Formula, Symmetry, Case, Theory, Remark, Result
2H-MoTe2, P63/mmc, Si on Mo's site, hybrid DFT (HSE06), -, emission width at 300 K (hole capture at charge -1) 0.18 eV
cubic Sc2O3, Ia-3, Cl on O's site, hybrid DFT (HSE06), this method missed its lab check on levels, emission width at 300 K (hole capture at charge 0) 0.68 eV
alpha-Si3N4, P31c, "Pt on Si's site, on the 6c site with 4 N neighbours at a mean 1.74 Å", hybrid DFT (HSE06), -, emission width at 300 K (hole capture at charge -2) 0.63 eV
HfZrO4, P-1, "Ti atom occupying a Hf lattice site (Ti_Hf), chemically ordered alloy", hybrid DFT (HSE06), this method missed its lab check on levels, emission width at 300 K (hole capture at charge -1) 0.67 eV
tetragonal PbTiO3, P4mm, Y on Ti's site, DD-RSH-CAM, not converged with the cell's size; this method missed its lab check on levels, emission width at 300 K (electron capture at charge 0) 0.59 eV
2H-WS2, -, Ru atom occupying a W lattice site (Ru_W), DD-RSH-CAM, -, emission width at 300 K (electron capture at charge +1) 0.24 eV
In3AlAs4, P-43m, "Ti atom occupying an Al lattice site (Ti_Al), chemically ordered alloy", hybrid DFT (HSE06), this method missed its lab check on levels, emission width at 300 K (electron capture at charge +1) 0.22 eV
InAl7N8, Cm, "Sb atom occupying an Al lattice site (Sb_Al), alloy with ordered site occupancy, 2a crystallographic site with 4 adjacent nitrogen atoms, 1.91 Å away on average", DD-RSH-CAM, a charge may not be stable, emission width at 300 K (hole capture at charge +1) 0.71 eV
β-Ga2O3, C2/m, "Ir on Ga's site, on the 4i site with 6 O neighbours at a mean 2.00 Å", hybrid DFT (HSE06), -, emission width at 300 K (hole capture at charge 0) 0.59 eV
corundum (Al2O3), -, La atom occupying an Al lattice site (La_Al), hybrid DFT (HSE06), a charge may not be stable, emission width at 300 K (electron capture at charge +1) 0.90 eV
CuAu-I GaAlAs2, -, "Cr atom occupying an Al lattice site (Cr_Al), chemically ordered alloy", DD-RSH-CAM, this method missed its lab check on levels, emission width at 300 K (electron capture at charge 0) 0.24 eV
GaAl7N8, Cm, "Fe atom occupying a Ga lattice site (Fe_Ga), chemically ordered alloy", DD-RSH-CAM, this method missed its lab check on levels, emission width at 300 K (hole capture at charge -1) 0.64 eV
wurtzite CdSe, P6_3mc, Ta atom occupying a Cd lattice site (Ta_Cd), hybrid DFT (HSE06), -, emission width at 300 K (electron capture at charge +3) 0.31 eV
zinc-blende GaP, F-43m, Na on Ga's site, hybrid DFT (HSE06), -, emission width at 300 K (electron capture at charge -1) 0.26 eV
hexagonal La2O3, P-3m1, Ti atom occupying a La lattice site (Ti_La), hybrid DFT (HSE06), this method missed its lab check on levels, emission width at 300 K (hole capture at charge 0) 0.80 eV
polar orthorhombic HfO2, Pca2_1, Ir atom occupying a Hf lattice site (Ir_Hf), hybrid DFT (HSE06), -, emission width at 300 K (electron capture at charge 0) 0.67 eV